compound, system, functional, remark, result
"InGaZnO₄ (amorphous, low density, 5.24 g/cm³)", "O atom (neighbours Zn at 1.83 Å (which has 4 O), Zn at 1.95 Å (4 O), In at 2.13 Å (5 O); 2.4 Å from the defect) at interstitial H (charge -1; as H on metal; nearest metals In at 1.8 Å, In at 1.9 Å, Zn at 2.8 Å, Zn at 3.0 Å and Zn at 3.3 Å)", r2SCAN, such values missed their lab check; a learned potential made the glass; usually not the lowest form at this charge; includes a lasting rearrangement of the glass, ¹⁷O quadrupolar coupling constant C_Q 5.08 MHz; quadrupolar asymmetry 0.09
a-InGaZnO (In:Ga:Zn = 3:1:1), "O atom (bonded to 3 In and 1 Ga; 3.24 Å from the defect) at interstitial H (charge -1; as a hydroxyl; nearest metals In at 2.4 Å, In at 2.5 Å, In at 2.9 Å, Ga at 2.9 Å and Ga at 3.3 Å)", LAK on r2SCAN geometries, "such values missed their lab check; a learned potential made the glass; metals trap two of the electrons, and in HSE06 such forms are almost never as stable as charge +1", ¹⁷O quadrupolar coupling constant C_Q 2.74 MHz